Calculated properties

CaMnTiN3 (calcium manganese titanium nitride) (C2/m, no. 12); r2SCAN; mean atomic volume: 11.5 Å^3/atom